DFT (PBEsol) run on Y2Mn2AlSb [Amm2] finished: V/N = 20 Å^3/atom